{"compound": "H/Si(001)-(2×1) (fully covered apart from the reacting sites)", "system": "band of the symmetric Ge-H stretch of GeH3 bonded to Ge (2 modes per cell) at the reacting site after the step Ge2H6(g) → GeH3* + GeH3* (at neighbouring atoms of two dimers in one row (bare Ge and bare Ge)), 2.4 nm² cell", "method": "rev-vdW-DF2", "remark": "not checked against measurements; the product may have lower forms", "out-of-plane IR intensity per cell [km/mol]": 52}
{"compound": "α-cristobalite SiO₂(101) surface with 4.9 single silanol groups per nm²", "system": "band of the Si-O stretch of OH bonded to Si (mixed with the motion of the slab's own bonds; bend of OH bonded to Si; the higher in wavenumber of 2 such; one mode per cell) at the reacting site after the step O-H* + HfCl4 → O-HfCl3* + HCl, 1.6 nm² cell", "method": "PBEsol", "remark": "not checked against measurements; the product may have lower forms; rough, from few k-points", "infrared intensity per cell, sum of the two in-plane polarizations [km/mol]": 35}
{"compound": "(0001) surface of β-Si₃N₄ bearing 6.0 NH₂ and 6.0 NH per square nanometer", "system": "band of the Hf-O stretch of O bonded to C and Hf (mixed with the torsion of NH2 bonded to Si; one mode per cell) at the reacting site after the step N-H* + Hf(MeCp)2Me(OMe) → N-Hf(MeCp)2(OMe)* + CH4, 1.5 nm² cell", "method": "PBEsol", "remark": "not checked against measurements; the product may have lower forms; less sure, as it couples to atoms that were held", "out-of-plane IR intensity per cell [km/mol]": 0.4}